formula; symmetry; functional; result
sulphuryl chloride; Fdd2, orthorhombic; r²SCAN+D4; crystal lattice energy 44.5 kJ mol⁻¹
AlI2Br; C2/m, monoclinic; r²SCAN+D4; crystal lattice energy 84.3 kJ mol⁻¹
PClF4; Cmcm; r²SCAN+D4; crystal lattice energy 37.2 kJ mol⁻¹
PI4Cl3; P-1, triclinic; r²SCAN+D4; crystal lattice energy 103.0 kJ mol⁻¹
mercury(II) chloride; Pnma, orthorhombic; r²SCAN+D4; crystal lattice energy 82.2 kJ mol⁻¹
C3H4O2Se; P-1; r²SCAN+rVV10; crystal lattice energy 91.4 kJ mol⁻¹
HgSi2H6; P2_1/c, monoclinic; r²SCAN+D4; crystal lattice energy 71.9 kJ mol⁻¹
disilyl telluride; Pnn2, orthorhombic; r²SCAN+D4; crystal lattice energy 48.3 kJ mol⁻¹
germyl chloride; Cmc2_1, orthorhombic; r²SCAN+D4; crystal lattice energy 40.2 kJ mol⁻¹
trifluoroborane; P2_12_12_1, orthorhombic; r²SCAN+D4; crystal lattice energy 33.1 kJ mol⁻¹
gallium triiodide; P2_1/c, monoclinic; r²SCAN+D4; crystal lattice energy 107.6 kJ mol⁻¹
AlICl6; C2/m, monoclinic; r²SCAN+D4; crystal lattice energy 125.4 kJ mol⁻¹
CH3SCl3; P-1, triclinic; r²SCAN+D4; "crystal lattice energy 78.3 kJ mol⁻¹; lattice energy without dispersion correction 47.3 kJ mol⁻¹"
antimony triiodide; Pnma, orthorhombic; r²SCAN+rVV10; crystal lattice energy 97.3 kJ mol⁻¹
C8N4S8; P-1; r²SCAN+D4; crystal lattice energy 124.0 kJ mol⁻¹